H-terminated Si(111) (initially one H per surface Si) with 2.6 H atoms per nm² replaced by F, recoil ejection of F from the surface, momentum imparted along the outward normal to the topmost atom, F, held to the surface by 1 F-Si bond, 1.15 nm² surface cell at 0 K by r2SCAN meta-GGA -> initial length of the F–Si bond to the surface 1.62 Å, pre-recoil Bader charge QB of the F that receives the kick -0.86 e